DFT results

## Mn₃Ta(331) surface [Fm3̄m]
r²SCAN results
surface energy: 2.08 J m-2

## K₇Cs₆(202̄1) surface [P6₃/mmc]
r2SCAN+rVV10 results
surface energy: 0.12 J m-2

## Cu₁₃Li₃(111) surface [Amm2]
r²SCAN results
remark: on the LiCu3 side of (111), O next to Li, H to Cu and Li
kinetic barrier to dissociation of surface-bound H₂O with the r2SCAN meta-GGA: 0.36 eV
r2SCAN transition-state energy for H₂O dissociation: -0.498 eV

## Al₇MgLa₂ [P4̄m2]
r2SCAN+rVV10 results
density: 3.76 g/cm³
decomposition energy (negative if stable): 20 meV atom⁻¹
E_coh per atom: 4.01 eV per atom
N(EF): 0.57 per eV per atom

## Ti₂CO [I4₁/amd]
r²SCAN results
heat of formation: -1.93 eV per atom

## double perovskite TaCrSr₂O₆
r2SCAN+U results
net spin moment: 0.00 Bohr magnetons per atom

## Au₅GeO₄ [P2₁/c]
HSE06 results
net spin moment: 0.00 Bohr magnetons per atom

## Bi₃O₂S₃ [I4/mmm]
HSE06 results
computed direct band gap: 0.84 eV
computed SOC-corrected band gap: 0.38 eV

## AlOs₃Hf₂(011̄2) surface [R3̄m]
r²SCAN results
workfunction: 4.27 eV

## FeLaGe₃(100) surface [I4mm]
r²SCAN results
workfunction: 3.74 eV

## Cu₉KSi₄(001) surface [I4/mcm]
r²SCAN results
surface energy: 1.09 J m-2

## CsAsF₆ [R3̄]
r2SCAN+rVV10 results
volume: 16.1 Å3/atom

## TmAgTe2 [P-421m]
r2SCAN+rVV10 results
remark: 4f levels left out
computed electronic band gap: 1.04 eV

## hexagonal delafossite ScCuO₂(101̄0) surface
PBEsol results
valence band maximum below the vacuum level: 5.04 eV

## Al₃Hf₃C₅ [P6₃/mmc]
PBEsol results
modulus of rigidity: 168 GPa
Young's modulus E: 398 GPa

## stannite CdCu₂GeSe₄(110) surface, slab: large
the study of adsorption in HSE06 (starting from r2SCAN's structures) results
E_ads of CO (HSE06): -0.63 eV

## In₂ZnAg₂S₅ [Cm]
r²SCAN results
incompressibility: 62 GPa

## H₁₂O₄HfTaF₁₂ [P1̄]
r2SCAN+rVV10 results
computed electronic band gap: 1.12 eV

## Pd₆Se(110) surface [Pnma]
the study of adsorption in HSE06 (starting from r2SCAN's structures) results
HSE06-calculated carbon adsorption energy ΔE_C: 1.57 eV

## Ca3GaAs3 [Pnma], (100) surface
the study of adsorption in HSE06 (starting from r2SCAN's structures) results
E_ads of CO (HSE06): -0.31 eV

## OsSn₁₁O₂₄ [Pmmm]
r²SCAN results
computed electronic band gap: 0.36 eV

## Pd₇Fe [I4/mmm]
r²SCAN results
maximum magnetic moment on an individual atom: 3.59 μ_B
volume magnetization μ0M: 0.57 T
abs((N_↑ − N_↓)/(N_↑ + N_↓)) at EF: 59 %
lowest energy among non-FM spin configurations, referenced to FM: 46 meV per magnetic atom

## Ruddlesden-Popper Ti₂Ca₃O₇
r²SCAN results
high-frequency dielectric constant: 4.88
min. optical phonon freq. (Γ point): 108 cm^-1
wavenumber of the highest vibrational mode at the Brillouin zone center with TO–LO splitting: 805 cm^-1

## NiZrGe [Pnma]
r²SCAN results
mean specific surface energy of the Wulff polyhedron: 1.942 J m-2
largest {hkl} Wulff area fraction: 20 %
equilibrium morphology flatness: 1.06
elongation of the equilibrium morphology: 1.04
sphericity (Wulff construction): 0.95
formation energy E_f of 5 nm NPs: -0.585 eV per atom

## TaNiO₄ [P2/c]
r²SCAN results
remark: the magnetic order is undecided
maximum magnetic moment on an individual atom: 0.89 μ_B
volume magnetization μ0M: 0.19 T
lowest energy among non-FM spin configurations, referenced to FM: 0.0 meV per magnetic atom

## CdPtMg [P6₃/mmc]
r²SCAN results
volume: 17.4 Å3/atom

## Sn₄Sr₄O₁₁ [P1], point defect Hᵢ
the study of a defect in DD-RSH-CAM (with r2SCAN's lattice and size correction) results
E_f(H_i⁺) at the VBM (DD-RSH-CAM, relative to H₂ gas): -0.62 eV

## Zr₄CN₃ [R3̄m], In as a dilute alloying solute
r²SCAN results
indium heat of solution: 2.69 eV
enthalpy of solution of In at saturation: 2.69 eV
In impurity relaxation volume Ω_rel: 1.6 Å^3

## Ti3O4F [C2/m]
r²SCAN results
net spin moment: 0.00 Bohr magnetons per atom

## AlTi₂Ge₃(115) surface [Amm2]
r2SCAN+rVV10 results
surface energy: 1.65 J m-2

## Cu₃Ni₂Ba(100) surface [Cmcm], spin-unpolarized
RPBE results
surface energy: 0.86 J m-2

## ordered LiBr₀.₅Cl₀.₅ [P4/mmm]
TDDFT on the F centre (PBE0, in an embedded cluster) results
mean F-center absorption energy (TDDFT): 3.35 eV
F-centre excitation energy (lowest band component, TD-DFT): 3.30 eV
TD-DFT splitting of the F-centre absorption band: 0.08 eV